Computed values

Ti2Co2Cu (P4/mbm); PBEsol; V/N: 12.7 Å³ per atom